Calculated properties

* In3GaPAs3 (P1), neutral As vacancy (next to 4 In), 32-atom cell, from the pure elements: DFT (r2SCAN) formation enthalpy 2.7 eV